1. SrZrO2S [P4mm]: DFT (r2SCAN) C11 199 GPa, C12 67.4 GPa, C13 72.4 GPa, C33 93.2 GPa, C44 31.7 GPa, C66 79.3 GPa
2. K4ZnW3O12 [P-1]: DFT (r2SCAN) C45 -1.4 GPa, C46 1.4 GPa, C56 1.4 GPa
3. NbV5Ir2 [P-4m2]: DFT (r2SCAN) C11 480 GPa, C12 135 GPa, C13 140 GPa, C33 457 GPa, C44 105 GPa, C66 105 GPa
4. Y2ScGa2 [C2/m]: DFT (r2SCAN) C46 -4.3 GPa
5. Rb2CdCl4 [I4/mmm]: r2SCAN+rVV10 C11 48.9 GPa, C12 9.7 GPa, C13 15.4 GPa, C33 47.5 GPa, C44 5.3 GPa, C66 8.4 GPa
6. Sc2Pt9Zn [P4/mmm]: DFT (r2SCAN) C11 313 GPa, C12 175 GPa, C13 181 GPa, C33 311 GPa, C44 113 GPa, C66 108 GPa
7. Mn2FeB2 [P4/mbm]: DFT (r2SCAN) C11 414 GPa, C12 95.6 GPa, C13 150 GPa, C33 362 GPa, C44 207 GPa, C66 163 GPa
8. Ag4OF2 [I4/mmm]: DFT (r2SCAN) (remark: elastically unstable) C11 78.0 GPa, C12 62.1 GPa, C13 56.7 GPa, C33 103 GPa, C44 -3.1 GPa, C66 0.8 GPa
9. Cu3Al [I4/mmm]: DFT (r2SCAN) C11 163 GPa, C12 150 GPa, C13 140 GPa, C33 175 GPa, C44 93.8 GPa, C66 110 GPa
10. MgNiIn5 [P4/mmm]: DFT (r2SCAN) (remark: elastically unstable) C11 94.2 GPa, C12 37.7 GPa, C13 48.6 GPa, C33 63.1 GPa, C44 -7.1 GPa, C66 18.6 GPa
11. V8MoRu2 [C2/m]: DFT (r2SCAN) C44 99.0 GPa, C55 118 GPa, C66 105 GPa, C15 25.5 GPa, C25 -30.8 GPa, C35 5.4 GPa
12. C4H8N2O3 [P21]: r2SCAN+rVV10 C11 67.2 GPa, C12 15.8 GPa, C13 18.6 GPa, C22 28.7 GPa, C23 15.1 GPa, C33 98.4 GPa
13. Ge2VF8 [P-1]: r2SCAN+U+rVV10 C11 23.0 GPa, C12 6.5 GPa, C13 3.8 GPa, C22 61.2 GPa, C23 18.2 GPa, C33 40.5 GPa
14. PtAu2F8 [P-1]: r2SCAN+rVV10 C45 6.6 GPa, C46 -0.6 GPa, C56 -2.3 GPa
15. YMgSi3 [Cmcm]: DFT (r2SCAN) C44 11.4 GPa, C55 56.1 GPa, C66 21.2 GPa
16. La2AgIrO6 [R-3]: DFT (r2SCAN) C11 181 GPa, C12 121 GPa, C13 64.8 GPa, C33 135 GPa, C44 11.9 GPa, C14 -3.4 GPa
17. CaFe2F10 [Pc]: r2SCAN+U C11 21.6 GPa, C12 21.4 GPa, C13 11.9 GPa, C22 45.9 GPa, C23 15.9 GPa, C33 56.7 GPa
18. Pd2TiIn [P4/mmm]: DFT (r2SCAN) C11 183 GPa, C12 145 GPa, C13 114 GPa, C33 175 GPa, C44 50.1 GPa, C66 78.4 GPa
19. Ba2AuAs [R3m]: r2SCAN+rVV10 C11 45.5 GPa, C12 21.3 GPa, C13 17.9 GPa, C33 45.1 GPa, C44 15.6 GPa, C14 -3.3 GPa
20. Ti5CoSb2 [I4/mcm]: DFT (r2SCAN) C11 223 GPa, C12 82.4 GPa, C13 68.9 GPa, C33 182 GPa, C44 41.2 GPa, C66 79.0 GPa
21. Y5AgS4 [C2/m]: DFT (r2SCAN) C46 -19.0 GPa
22. AgAu5Si [P4/mmm]: DFT (r2SCAN) C11 166 GPa, C12 118 GPa, C13 119 GPa, C33 178 GPa, C44 34.8 GPa, C66 23.2 GPa
23. MoRu3 [Pmm2]: DFT (r2SCAN) C11 524 GPa, C12 193 GPa, C13 214 GPa, C22 612 GPa, C23 186 GPa, C33 540 GPa
24. Ba2Mg2MnF10 [C2/m]: r2SCAN+U C46 1.3 GPa
25. C9H13CuIN9S3 [P-1]: r2SCAN+rVV10 C24 -1.4 GPa, C25 0.4 GPa, C26 2.8 GPa, C34 2.7 GPa, C35 -0.2 GPa, C36 1.7 GPa
26. L12 LaPb3 [Pm-3m]: DFT (r2SCAN) C11 65.3 GPa, C12 45.7 GPa, C44 26.5 GPa
27. Sr3Ge2As4 [P21/c]: r2SCAN+rVV10 C44 45.1 GPa, C55 43.6 GPa, C66 33.3 GPa, C15 -12.1 GPa, C25 12.6 GPa, C35 -0.7 GPa
28. Ni(ClO4)2 [R-3]: r2SCAN+rVV10 C11 76.5 GPa, C12 14.7 GPa, C13 12.1 GPa, C33 29.1 GPa, C44 25.1 GPa, C14 0.3 GPa
29. Fe2CoAl8 [C2/m]: DFT (r2SCAN) C11 209 GPa, C12 36.1 GPa, C13 64.1 GPa, C22 238 GPa, C23 68.6 GPa, C33 201 GPa
30. CaPtZn2Ga [Imm2]: DFT (r2SCAN) C11 90.8 GPa, C12 58.2 GPa, C13 86.2 GPa, C22 106 GPa, C23 77.4 GPa, C33 127 GPa
31. Sc3NbMn8 [P1]: DFT (r2SCAN) C11 146 GPa, C12 32.7 GPa, C13 24.7 GPa, C22 153 GPa, C23 22.4 GPa, C33 155 GPa
32. HoRu2Si2 [I4/mmm]: DFT (r2SCAN) C11 290 GPa, C12 129 GPa, C13 104 GPa, C33 246 GPa, C44 76.0 GPa, C66 127 GPa